{"formula": "La2NiP2", "sg": "I4/mmm", "xc": "PBEsol+DMFT", "computed Eg [eV]": 0.0}
{"formula": "Hf2Mo", "sg": "Cmcm", "xc": "HSE12", "volume per atom [Å^3/atom]": 20}
{"formula": "Nb2Ta2W", "sg": "I4mm", "xc": "r²SCAN", "(ρλ)_c [10⁻¹⁶ Ω m²]": 6.369}
{"formula": "AlRu3Ti4", "sg": "Pmmm", "xc": "r²SCAN", "ρ_calc [g/cm³]": 7.351, "average nearest-neighbor distance [Å]": 2.640, "lattice parameter a [Å]": 3.110, "cell length b [Å]": 4.359, "lattice parameter c [Å]": 8.695, "average of the 8 shortest interatomic distances from the Al site [Å]": 2.707}
{"formula": "Na2LiTaSSe3", "sg": "Cm", "xc": "r²SCAN", "enthalpy of formation [eV atom⁻¹]": -1.2}
{"formula": "AuInLiY", "sg": "F-43m", "xc": "RPA@r2SCAN", "enthalpy of formation [eV atom⁻¹]": -0.7}
{"formula": "N2OSr3Zn", "sg": "P4/mmm", "xc": "HSE06", "computed Eg [eV]": 1.8}
{"formula": "Al3AsBP3", "sg": "Pm", "xc": "optB88-vdW", "remark": "doubtful", "electron band mass [mₑ]": 0.30}